- monoclinic SnMgO2 in Pm, No. 6, external pressure of 16 GPa: HSE06+D3(BJ) computed smallest direct gap 1.427 eV
- LiPtGa2 in Fm-3m: PW91 density of states within about 0.2 eV of the Fermi level 0.231 states/eV per atom, mean Fermi velocity 10.71 10⁵ m/s
- orthorhombic Si7C in Amm2, No. 38, -2.4% (001) biaxial strain: PET-OMat-S (machine-learned potential) volume 17 Å³ per atom
- monoclinic ordered In0.25Ga0.75As in Cm, No. 8, +0.8% (100) biaxial strain: optB88-vdW computed band gap 0.0 eV [expt.: In0.25Ga0.75As (alloy, F-43m): band gap = 1.18 eV (film, strained on GaAs, optical measurement)]